Q: What does LAK give for Mn₃CuZn₄ (space group No. 65)?
A: The D(E) averaged from about 0.2 eV below to about 0.2 eV above EF is 0.530 states/eV per atom, the spin polarization around the Fermi energy is -39.40 % and the maximum atom-resolved spin moment is 3.638 μB.

Q: What does PBEsol give for an isolated sheet of MnGaAlSe₄?
A: The D(E) averaged from about 0.2 eV below to about 0.2 eV above EF is 0.254 states/eV per atom, the spin polarization around the Fermi energy is 24.41 % and the maximum atom-resolved spin moment is 3.932 μB.

Task: estimate the PBEsol result for CuSn₄P₃ (space group No. 187) (at p = 1 GPa).
Answer: D(E) averaged from about 0.2 eV below to about 0.2 eV above EF 0.464 states/eV per atom

Task: estimate the PBEsol result for WMo₅ (space group No. 123) (-1.6% strain applied along the [001] axis).
Answer: D(E) averaged from about 0.2 eV below to about 0.2 eV above EF 0.564 states/eV per atom, energy difference ΔE with respect to the unstrained lattice 5.275 meV per atom and uniaxial normal stress (compression negative) -6.882 GPa

Q: What does revPBE give for SnIn (space group No. 12)?
A: The D(E) averaged from about 0.2 eV below to about 0.2 eV above EF is 0.493 states/eV per atom and the average electron speed at the Fermi level is 12.26 10⁵ m/s.

Task: estimate the PBEsol result for Ag₃Cu₃Sn₂ (space group No. 6) (+1.5% equibiaxial strain in (001)).
Answer: D(E) averaged from about 0.2 eV below to about 0.2 eV above EF 0.250 states/eV per atom, energy difference ΔE with respect to the unstrained lattice 1.590 meV per atom and mean in-plane normal stress in the tension-positive convention 0.764 GPa

Task: estimate the PBE result for KNdTe2 (space group R-3m).
Answer: D(E) averaged from about 0.2 eV below to about 0.2 eV above EF 1.266 states/eV per atom, average electron speed at the Fermi level 0.858 10⁵ m/s, spin polarization around the Fermi energy 99.83 % and maximum atom-resolved spin moment 3.207 μB

Task: estimate the r²SCAN result for RuRhAl (space group No. 47).
Answer: D(E) averaged from about 0.2 eV below to about 0.2 eV above EF 1.232 states/eV per atom, average electron speed at the Fermi level 3.111 10⁵ m/s and maximum atom-resolved spin moment 0.023 μB

Q: What does MS2 give for IrRh₂Sn (space group No. 139) (+2.4% strain applied along the [001] axis)?
A: The D(E) averaged from about 0.2 eV below to about 0.2 eV above EF is 1.099 states/eV per atom and the average electron speed at the Fermi level is 2.405 10⁵ m/s.

Task: estimate the r²SCAN result for Y₂PCl₃ (space group No. 123) (-4.5% equibiaxial strain in (100), other strain components zero).
Answer: D(E) averaged from about 0.2 eV below to about 0.2 eV above EF 0.159 states/eV per atom

Task: estimate the PBEsol result for Nb₃C₂ (space group No. 194).
Answer: D(E) averaged from about 0.2 eV below to about 0.2 eV above EF 0.675 states/eV per atom

Q: What does PBE+D3(BJ) give for ordered ZrSe₁.₅Te₀.₅ (space group No. 8) (+0.5% equibiaxial strain in (100))?
A: The D(E) averaged from about 0.2 eV below to about 0.2 eV above EF is 0.137 states/eV per atom, the energy difference ΔE with respect to the unstrained lattice is 0.369 meV per atom and the mean in-plane normal stress in the tension-positive convention is 0.523 GPa.

Task: estimate the PBE result for an isolated sheet of WReSe₃Te.
Answer: D(E) averaged from about 0.2 eV below to about 0.2 eV above EF 0.437 states/eV per atom

Q: What does TPSS give for Fe₆PtNi (space group No. 123)?
A: The D(E) averaged from about 0.2 eV below to about 0.2 eV above EF is 0.903 states/eV per atom, the spin polarization around the Fermi energy is -62.10 % and the maximum atom-resolved spin moment is 2.721 μB.

Q: What does r²SCAN give for HfRuTiN₃ (space group No. 44)?
A: The D(E) averaged from about 0.2 eV below to about 0.2 eV above EF is 0.351 states/eV per atom.

Q: What does r2SCAN+rVV10 give for ordered Si₀.₅Ge₀.₁₂₅Sn₀.₃₇₅ (space group No. 3) (-1% equibiaxial strain in (001))?
A: The D(E) averaged from about 0.2 eV below to about 0.2 eV above EF is 0.017 states/eV per atom.

Task: estimate the r²SCAN result for rocksalt TiC (space group No. 225) (at p = 9 GPa).
Answer: D(E) averaged from about 0.2 eV below to about 0.2 eV above EF 0.126 states/eV per atom and melting point 3566 K
Measurements on TiC (fcc, Fm-3m) at ambient pressure find a melting point of 3160 °C.

Task: estimate the r²SCAN result for ordered Ta₀.₅Nb₀.₅RuCo (space group No. 44) (-1.5% strain along [010], no Poisson relaxation).
Answer: D(E) averaged from about 0.2 eV below to about 0.2 eV above EF 1.277 states/eV per atom, energy difference ΔE with respect to the unstrained lattice 4.402 meV per atom and uniaxial normal stress (compression negative) -6.604 GPa

Task: estimate the r2SCAN+D3(BJ) result for B1 SiC.
Answer: D(E) averaged from about 0.2 eV below to about 0.2 eV above EF 0.087 states/eV per atom

Q: What does PBE give for ordered Hf₀.₅Zr₀.₂₅Ti₀.₂₅N (space group No. 10) (+2% equibiaxial strain in (001), other strain components zero)?
A: The D(E) averaged from about 0.2 eV below to about 0.2 eV above EF is 0.408 states/eV per atom, the energy difference ΔE with respect to the unstrained lattice is 16.02 meV per atom and the mean in-plane normal stress in the tension-positive convention is 11.07 GPa.

Q: What does PBE give for face-centered cubic Au?
A: The D(E) averaged from about 0.2 eV below to about 0.2 eV above EF is 0.291 states/eV per atom, the average electron speed at the Fermi level is 13.29 10⁵ m/s, the Hill-averaged shear modulus GH is 19.12 GPa, the modulus of elasticity (Hill average) is 54.86 GPa, the elastic constant C11 is 155.7 GPa and the elastic constant C12 is 133.4 GPa.
Experiment gives it a shear modulus of 28 GPa (hard), a Young's modulus of 78 GPa (293 K), a C11 of 196 GPa (single crystal) and a C12 of 164.5 GPa (single crystal).

Q: What does PBE give for PdNi (space group No. 221)?
A: The D(E) averaged from about 0.2 eV below to about 0.2 eV above EF is 1.415 states/eV per atom, the average electron speed at the Fermi level is 2.994 10⁵ m/s, the spin polarization around the Fermi energy is -64.83 %, the maximum atom-resolved spin moment is 0.801 μB and the energy relative to the C2/m phase is 39.34 meV per atom.

Task: estimate the PBE result for TaRu (space group No. 221) (constrained to the ZrRu lattice).
Answer: D(E) averaged from about 0.2 eV below to about 0.2 eV above EF 1.744 states/eV per atom, elastic constant C11 48.12 GPa, elastic constant C12 225.6 GPa and elastic constant C44 51.42 GPa

Q: What does PBE give for Pt₃NiGe₂Si₂ (space group No. 6)?
A: The D(E) averaged from about 0.2 eV below to about 0.2 eV above EF is 0.277 states/eV per atom.

Task: estimate the AM05 result for PbSi3CGe3 (space group Pmm2) (on the lattice of SnSi3CGe3).
Answer: D(E) averaged from about 0.2 eV below to about 0.2 eV above EF 0.246 states/eV per atom

Task: estimate the PBEsol result for MnPd₃B₂C₂ (space group No. 187).
Answer: D(E) averaged from about 0.2 eV below to about 0.2 eV above EF 0.349 states/eV per atom, spin polarization around the Fermi energy 8.96 % and maximum atom-resolved spin moment 1.799 μB

Q: What does PBE give for Ni₄Ag₃In₃ (space group No. 10) (+0.75% equibiaxial strain in (100))?
A: The D(E) averaged from about 0.2 eV below to about 0.2 eV above EF is 0.613 states/eV per atom, the energy difference ΔE with respect to the unstrained lattice is 0.966 meV per atom and the mean in-plane normal stress in the tension-positive convention is 1.242 GPa.

Q: What does SCAN give for Ta₂WMo₂ (space group No. 69) (+0.8% strain applied along the [001] axis)?
A: The D(E) averaged from about 0.2 eV below to about 0.2 eV above EF is 0.527 states/eV per atom.

Task: estimate the PBE result for ordered PtGe₀.₅Si₀.₅ (space group No. 31) (+1.5% strain applied along the [010] axis).
Answer: D(E) averaged from about 0.2 eV below to about 0.2 eV above EF 0.234 states/eV per atom

Task: estimate the PBE result for B2 NiAl (at p = 4 GPa).
Answer: D(E) averaged from about 0.2 eV below to about 0.2 eV above EF 0.401 states/eV per atom and average electron speed at the Fermi level 7.497 10⁵ m/s

Task: estimate the rSCAN result for PdAuSn8 (space group C222).
Answer: D(E) averaged from about 0.2 eV below to about 0.2 eV above EF 0.376 states/eV per atom

Q: What does PBEsol give for LiCdPtSn (space group No. 216)?
A: The D(E) averaged from about 0.2 eV below to about 0.2 eV above EF is 0.250 states/eV per atom, the average electron speed at the Fermi level is 10.26 10⁵ m/s, the Hill-averaged shear modulus GH is 30.01 GPa, the modulus of elasticity (Hill average) is 81.85 GPa, the elastic constant C11 is 115.0 GPa and the elastic constant C12 is 92.41 GPa.